| crystal | case | functional | remark | result |
|---|---|---|---|---|
| densified amorphous SiO2 | one N2 molecule, at one cell's lowest site, centred 2.83 Å from the nearest atom of the undisturbed glass, closest contact N to O 2.70 Å | rev-vdW-DF2 on r2SCAN+rVV10 geometries | not checked against measurements; the glass is a bond-switching model | E_sol (vs. free gas, < 0 if bound) 0.12 eV |
| low-density a-InGaZnO4 model with ρ = 5.53 g·cm⁻³ | O atom (of a hydroxyl; neighbours Zn at 2.12 Å (which has 4 O), In at 2.17 Å (5 O), In at 2.21 Å (6 O); H at 0.986 Å; 0.99 Å from the defect) at interstitial H (charge +1; as a hydroxyl; nearest metals In at 2.5 Å, Zn at 2.6 Å, In at 2.6 Å, Zn at 2.7 Å and Ga at 2.9 Å), 1 eV broadening, energy scale calibrated to ZnO's measured peak | r2SCAN with a full core hole | not checked against measurements; a learned potential made the glass; includes a lasting rearrangement of the glass | height of the only peak in the O K-edge absorption cross-section 1.30 Mb |